Calculated properties

1. amorphous 4:2:3 indium-gallium-zinc oxide, In atom (bonded to 5 O at 2.08 to 2.24 Å), defect-free, melt-quenched sample 3: LAK on r2SCAN geometries (remark: such values missed their lab check, which had only other elements; a learned potential made the glass) C_Q (e²qQ/h) of ¹¹⁵In 324 MHz
2. the reaction Ir(CH2CHCH2)2* + H* → Ir(CH2CHCH2)* + CH3CHCH2* on Al/Ir-terminated IrAl(110): harmonic transition-state theory on RPBE//rev-vdW-DF2 (remark: the path may not begin at the reactant's pose) common logarithm of the rate constant of the back reaction in s⁻¹ per site, at 300 °C and unit coverages 2.9
3. gaseous AlCl2(hfac), name: dichloro(hexafluoroacetylacetonato)aluminium: binary-encounter-Bethe (BEB) theory on Hartree-Fock orbitals with an ωB97M-V threshold (remark: not checked against measurements) maximum total electron-impact ionization cross section 21.8 Å², incident electron energy at maximum ionization cross section 98 eV
4. L10 AgSbTe₂, r2SCAN lattice parameters and atomic positions: PBEsol (remark: without dispersion, so weakly bound layers or chains may lie too far apart; the lattice has imaginary phonons at 295 K in one or more functionals) ballistic-limit conductance per cross-sectional area, current crossing the (001) plane 0.356 ×10¹⁵ S/m², ballistic-limit conductance per cross-sectional area, current crossing the (100) plane 0.468 ×10¹⁵ S/m², ballistic-limit conductance per cross-sectional area, current crossing the (110) plane 0.409 ×10¹⁵ S/m², ballistic-limit conductance per cross-sectional area, current crossing the (101) plane 0.480 ×10¹⁵ S/m², ballistic-limit conductance per cross-sectional area, current crossing the (111) plane 0.448 ×10¹⁵ S/m²